Benchmark for PbBe2(PO4)2 (P21/c)

Density. Experiment gives 4.504 g/cm³ (hurlbutite type, calculated from X-ray cell, X-ray diffraction). Calculations give 4.59 g/cm³ with r²SCAN+rVV10 and 4.48 g/cm³ with r2SCAN.